Q: What does r2SCAN+rVV10 give for NiPS3 (nickel phosphorus trisulfide) (space group No. 12)?
A: The rms vibrational amplitude of Ni in the a direction at 298 K is 0.084 Å, the √⟨u_b²⟩ of Ni at 298 K is 0.086 Å, the root-mean-square displacement of nickel along the c axis at 298 K is 0.113 Å, the rms vibrational amplitude of P in the a direction at 298 K is 0.074 Å, the √⟨u_b²⟩ of P at 298 K is 0.074 Å and the root-mean-square displacement of phosphorus along the c axis at 298 K is 0.098 Å.